Simulation summary

monoclinic As2 Ba1 Se4 (P21/c) / r²SCAN+rVV10 / bulk modulus B0: 28 GPa
monoclinic Co1 F3 H1 (P21/c) / r²SCAN+rVV10 / bulk modulus B0: 53 GPa
orthorhombic Rh1 Si1 Ta1 (Pnma) / r²SCAN+rVV10 / bulk modulus B0: 261 GPa
monoclinic Cu2 Hg1 Se2 Si1 Te2 (C2) / r²SCAN+rVV10 / bulk modulus B0: 62 GPa
hexagonal Al1 I3 O9 (P63) / r²SCAN / bulk modulus B0: 40 GPa
tetragonal Hf3 Ni1 Tc2 (P4/mmm) / r²SCAN / bulk modulus B0: 180 GPa
rock-salt SnAs / r²SCAN+rVV10 / bulk modulus B0: 76 GPa
orthorhombic Hf4 O32 Pb1 Sr23 (Cmmm) / r²SCAN / bulk modulus B0: 94 GPa
hexagonal B3 Ir1 (P63/mmc) / r²SCAN / bulk modulus B0: 298 GPa
triclinic As24 Cd15 Co1 P8 Sn16 (P1) / r²SCAN+rVV10 / bulk modulus B0: 61 GPa
CuFeO3 (C2/m) / r²SCAN+U / bulk modulus B0: 51 GPa
Co2SbO6 (P-31m) / r²SCAN+rVV10 / bulk modulus B0: 258 GPa
triclinic Ca16 Cr15 O48 Ta1 (P-1) / r²SCAN+U / bulk modulus B0: 192 GPa
orthorhombic Au2 Ca1 (Imma) / r²SCAN / bulk modulus B0: 76 GPa
rhombohedral Gd1 Na1 Se2 (R-3m) / r²SCAN / bulk modulus B0: 41 GPa
hexagonal C6 N6 O3 (P63/m) / r²SCAN+rVV10 / bulk modulus B0: 9 GPa
cubic Co24 Fe7 Sn1 (Pm-3m) / r²SCAN / bulk modulus B0: 199 GPa
monoclinic Ca1 Ga1 La1 O6 Ti1 (Pc) / r²SCAN+U / bulk modulus B0: 189 GPa
tetragonal Ga5 Pt1 Tm1 (P4/mmm) / r²SCAN / bulk modulus B0: 97 GPa
monoclinic Bi1 N20 Nb15 (Cm) / r²SCAN / bulk modulus B0: 249 GPa
fingerite (Cu11V6O26) / r²SCAN+U+rVV10 / bulk modulus B0: 88 GPa
Mn3Cr2Si3O12 garnet / r²SCAN+U / bulk modulus B0: 169 GPa
triclinic O41 Sr7 Te12 V4 (P-1) / r²SCAN / bulk modulus B0: 40 GPa
β-HfNBr (R-3m) / r²SCAN+rVV10 / bulk modulus B0: 58 GPa
monoclinic Bi2 Sc3 Te1 (C2/m) / r²SCAN / bulk modulus B0: 64 GPa
orthorhombic Pt3 Sr2 (Cmce) / r²SCAN / bulk modulus B0: 90 GPa
orthorhombic Ca2 Ni3 Si2 (Pmma) / r²SCAN / bulk modulus B0: 89 GPa
VNi4Zn3 (I4/mmm) / r²SCAN / bulk modulus B0: 169 GPa
orthorhombic Bi1 Li1 Na1 (Pmmn) / r²SCAN+rVV10 / bulk modulus B0: 28 GPa
CaMoO3 (Pnma) / r²SCAN+U+rVV10 / bulk modulus B0: 182 GPa
HfV2Al4 (I4/mmm) / r²SCAN / bulk modulus B0: 126 GPa
Zr6N5 (C2/m) / r²SCAN / bulk modulus B0: 226 GPa